Computed values

Task: estimate the binary-encounter-Bethe (BEB) theory on Hartree-Fock orbitals with an ωB97M-V threshold result for gaseous TiCl2(NEt2) (name: dichloro(diethylamido)titanium) (remark: not checked against measurements; Hartree-Fock's electronic state may differ from DFT's).
Answer: total electron-impact ionization cross section at 50 eV 20.1 Å², total electron-impact ionization cross section at 70 eV 21.4 Å², total electron-impact ionization cross section at 100 eV 21.0 Å², total electron-impact ionization cross section at 200 eV 16.8 Å², total electron-impact ionization cross section at 500 eV 9.86 Å² and total electron-impact ionization cross section at 1000 eV 5.99 Å²

Q: What does binary-encounter-Bethe (BEB) theory on Hartree-Fock orbitals with an ωB97M-V threshold give for gaseous GeMe2(vinyl) (name: dimethyl(vinyl)germanium) (remark: not checked against measurements)?
A: The total electron-impact ionization cross section at 50 eV is 14.0 Å², the total electron-impact ionization cross section at 70 eV is 14.5 Å², the total electron-impact ionization cross section at 100 eV is 13.8 Å², the total electron-impact ionization cross section at 200 eV is 10.6 Å², the total electron-impact ionization cross section at 500 eV is 6.08 Å² and the total electron-impact ionization cross section at 1000 eV is 3.65 Å².

Q: What does binary-encounter-Bethe (BEB) theory on Hartree-Fock orbitals with an ωB97M-V threshold give for gaseous Ru(cod) (name: (1,5-cyclooctadiene)ruthenium) (remark: not checked against measurements; Hartree-Fock's electronic state may differ from DFT's)?
A: The total electron-impact ionization cross section at 50 eV is 26.2 Å², the total electron-impact ionization cross section at 70 eV is 27.4 Å², the total electron-impact ionization cross section at 100 eV is 26.6 Å², the total electron-impact ionization cross section at 200 eV is 21.0 Å², the total electron-impact ionization cross section at 500 eV is 12.3 Å² and the total electron-impact ionization cross section at 1000 eV is 7.45 Å².

Q: What does binary-encounter-Bethe (BEB) theory on Hartree-Fock orbitals with an ωB97M-V threshold give for gaseous Sn(allyl)2 (name: bis(allyl)tin) (remark: not checked against measurements)?
A: The total electron-impact ionization cross section at 50 eV is 18.9 Å², the total electron-impact ionization cross section at 70 eV is 19.4 Å², the total electron-impact ionization cross section at 100 eV is 18.4 Å², the total electron-impact ionization cross section at 200 eV is 14.1 Å², the total electron-impact ionization cross section at 500 eV is 8.07 Å² and the total electron-impact ionization cross section at 1000 eV is 4.84 Å².